{"formula": "C1 Ge1 Si6", "sg": "Amm2, no. 38", "xc": "PBEsol", "density of states within about 0.4 eV of the Fermi energy [states/eV per atom]": 0.150}
{"formula": "Mo1 Se4 Ta1", "sg": "Cm, no. 8", "xc": "r²SCAN+D3(BJ)", "density of states within about 0.4 eV of the Fermi energy [states/eV per atom]": 0.266}
{"formula": "Ga1 Pd5 Y1", "sg": "P4/mmm, no. 123", "case": "substitutional tin on the gallium site, sublattice concentration 1/4", "xc": "LDA (VWN)", "density of states within about 0.4 eV of the Fermi energy [states/eV per atom]": 0.400}
{"formula": "TaMoS2Te2", "sg": "P3m1", "case": "Se substituting for S (site 2 of 4), 1 in 12", "xc": "LDA", "density of states within about 0.4 eV of the Fermi energy [states/eV per atom]": 0.566, "net spin magnetic moment per cell [μ_B]": 0.004, "highest spin moment of any atom [μ_B]": 0.001}
{"formula": "Au2 Mg4 Ni1", "sg": "R-3m, no. 166", "xc": "LDA (VWN)", "density of states within about 0.4 eV of the Fermi energy [states/eV per atom]": 0.368}
{"formula": "Ag1 Mg4 Pt2", "sg": "R-3m, no. 166", "case": "neutral hydrogen interstitial, supercell size: 28 atoms", "xc": "TM", "density of states within about 0.4 eV of the Fermi energy [states/eV per atom]": 0.333}
{"formula": "Au5 Ba4 Ge3", "sg": "Cm, no. 8", "case": "neutral missing barium atom (next to 6 Au, 1 Ba and 6 Ge), supercell size: 36 atoms", "xc": "TM", "density of states within about 0.4 eV of the Fermi energy [states/eV per atom]": 0.427}
{"formula": "ThSi2-type yttrium disilicide", "sg": "I41/amd, no. 141", "case": "substitutional platinum on the silicon site, sublattice concentration 1/20", "xc": "LDA", "density of states within about 0.4 eV of the Fermi energy [states/eV per atom]": 0.421}